First-principles data

* CaRh2GaSi in #129: r²SCAN volume per atom 17 A^3/atom
* Zr3Ni3PdAs4 in Pm: r²SCAN volume per atom 17 A^3/atom
* K3NpMo2O10 in #2: r²SCAN volume per atom 18 A^3/atom
* Tm2NCl3 in #12: r2SCAN+rVV10 volume per atom 21 A^3/atom
* RbK2BiI6 in R3: r2SCAN+rVV10 volume per atom 48 A^3/atom
* C11H12F2N4O3 in P21: r2SCAN+rVV10 volume per atom 9 A^3/atom
* Cu3SiS4 in #31: r²SCAN volume per atom 17 A^3/atom
* BaYZn2Ge2 in P63/mmc: r²SCAN volume per atom 24 A^3/atom
* Sr2Cu2Ga3 in C2/m: r²SCAN volume per atom 23 A^3/atom
* Zn5Ga2 in Ibam: r²SCAN volume per atom 16 A^3/atom
* MgRu4Sn6 in #121: r²SCAN volume per atom 21 A^3/atom
* LiSrSnN in I4mm: r²SCAN volume per atom 20 A^3/atom